Within r2SCAN+rVV10, Y2Mn2Te5 (P63/mmc) is found to have a highest magnetic moment on any atom of 4.24 μ_B, a magnetic polarization J of 0.00 T and an E(lowest non-FM order) − E(FM) of -272 meV per magnetic atom. Within r2SCAN, MnFeGe (P-3m1) is found to have a highest magnetic moment on any atom of 3.74 μ_B, a magnetic polarization J of 0.50 T, an absolute DOS spin polarization at EF of 23 % and an E(lowest non-FM order) − E(FM) of -26 meV per magnetic atom. Within r2SCAN, Sr8Ru4WTeO24 (C2/m) is found to have a highest magnetic moment on any atom of 1.31 μ_B, a magnetic polarization J of 0.00 T and an E(lowest non-FM order) − E(FM) of -54 meV per magnetic atom. Within r2SCAN, Cu5RuO4 (C2/c) is found to have a highest magnetic moment on any atom of 0.76 μ_B, a magnetic polarization J of 0.00 T, an absolute DOS spin polarization at EF of 0.00 % and an E(lowest non-FM order) − E(FM) of -32 meV per magnetic atom. Within r2SCAN, Zr3CoZn (P4/mmm) (remark: the magnetic order is undecided) is found to have a highest magnetic moment on any atom of 1.58 μ_B, a magnetic polarization J of 0.00 T, an absolute DOS spin polarization at EF of 0.00 % and an E(lowest non-FM order) − E(FM) of -1 meV per magnetic atom. Within r2SCAN, MnRh2O5H (P63/mmc) (remark: the magnetic order is undecided) is found to have a highest magnetic moment on any atom of 2.91 μ_B and a magnetic polarization J of 0.00 T. HfTi7 (P63/mmc) was studied in r2SCAN (remark: the magnetic order is undecided), where its highest magnetic moment on any atom equals 0.61 μ_B, its magnetic polarization J equals 0.01 T, its absolute DOS spin polarization at EF equals 6 % and its E(lowest non-FM order) − E(FM) equals -3 meV per magnetic atom. Within r2SCAN, W2FeSn (I4/mmm) is found to have a highest magnetic moment on any atom of 2.94 μ_B, a magnetic polarization J of 0.00 T, an absolute DOS spin polarization at EF of 0.00 % and an E(lowest non-FM order) − E(FM) of -5 meV per magnetic atom.